## TaGeAs in P3212
rev-vdW-DF2 results
enthalpy of formation: -0.12 eV per atom

## AuZnIn2 in P63/mmc
PET-OMAD-S (machine-learned potential) results
enthalpy of formation: -0.04 eV per atom

## Ga2BAs3 in Imm2
PET-MAD-S 1.6 (machine-learned potential) results
enthalpy of formation: -0.23 eV per atom

## La1 Zn1 Zr2 in P4/mmm, tetragonal
r2SCAN results
enthalpy of formation: -0.04 eV per atom

## Ag3 F1 O4 S1 in P4̄3m, cubic
MS-B86bl results
enthalpy of formation: -0.72 eV per atom

## Rb2CdZnF6 in Fm-3m
PBEsol+D3 results
enthalpy of formation: -2.54 eV per atom

## Ga1 Mn2 Si1 in P4/mmm, tetragonal
r2SCAN results
remark: doubtful
enthalpy of formation: -0.21 eV per atom

## Ti3RuCN in Imm2
LDA results
remark: doubtful: it includes the strain energy of another functional's geometry
enthalpy of formation: -0.88 eV per atom

## Al1 Ba1 Ga1 S4 in P4/nbm, tetragonal
PET-MAD-S 1.6 (machine-learned potential) results
enthalpy of formation: -1.59 eV per atom

## C4 Ga1 Ta2 Ti1 in P2/m, monoclinic
r2SCAN+D3(BJ)+SOC results
enthalpy of formation: -0.33 eV per atom

## Cu1 Ga1 Se3 Zn1 in Cm, monoclinic
r2SCAN+D4 results
remark: doubtful: it includes the strain energy of another functional's geometry
enthalpy of formation: -0.64 eV per atom

## Cd2 La1 Y1 in Fm3̄m, cubic
PBEsol results
enthalpy of formation: -0.32 eV per atom

## W3Cr in Cmmm
r2SCAN results
enthalpy of formation: 0.14 eV per atom

## CuGePS in R3m
PBEsol results
enthalpy of formation: -0.26 eV per atom

## Ag1 Ga2 P1 Se2 in I4̄m2, tetragonal
PBEsol results
enthalpy of formation: -0.39 eV per atom

## K2MoO2S2 in C2/c
HSE06 results
enthalpy of formation: -1.57 eV per atom

## ordered Mg₁.₅Zn₀.₅Cu in Cmmm, orthorhombic
r2SCAN+SOC results
remark: doubtful: it includes the strain energy of another functional's geometry
enthalpy of formation: -0.07 eV per atom

## Al3 In1 Sc6 Zn2 in I4mm, tetragonal
r2SCAN results
enthalpy of formation: -0.48 eV per atom

## H6 Ir1 La1 in R3̄m, rhombohedral
vdW-DF-cx results
enthalpy of formation: -0.59 eV per atom

## Ag1 Mg2 Y1 in F4̄3m, cubic
LDA results
enthalpy of formation: -0.22 eV per atom

## ordered W₀.₅Mo₀.₅Si in Imm2, orthorhombic
vdW-DF-cx results
remark: doubtful: it includes the strain energy of another functional's geometry
enthalpy of formation: -0.20 eV per atom

## ordered Sn₀.₅Si₀.₁₂₅Ge₀.₃₇₅ in Cm, monoclinic
PET-MAD-S 1.6 (machine-learned potential) results
enthalpy of formation: 0.06 eV per atom

## Cd1 I4 Na2 in I4̄2m, tetragonal
BEEF-vdW results
remark: doubtful: it relaxed to a cell whose proportions differ from the given one's by over 8%
enthalpy of formation: -1.17 eV per atom

## Cd1 Cu1 Sb4 Sn2 in I4̄, tetragonal
r2SCAN results
enthalpy of formation: 0.00 eV per atom